According to HSE06, Cu2PdO2 in Cmmm, no. 65 has a mean atomic volume of 17.3 Å^3/atom.